Calculated properties

4H-SiC [P63mc], B on C's site next to interstitial F, 4H polytype, charge -1, spin 1/2, on the quasi-cubic site of C, about Cs symmetry, nucleus: C with 4 Si at 1.87 to 1.89 Å, 3.02 Å from the atom with the most spin, mean of 2 alike by r2SCAN on HSE06 geometries (remark: this charge is never the stable one; in a test radical the isotropic part was over 25% off the all-electron value) => isotropic ¹³C hyperfine coupling a 14.0 MHz, axial ¹³C hyperfine coupling b (A∥ = a + 2b) 3.65 MHz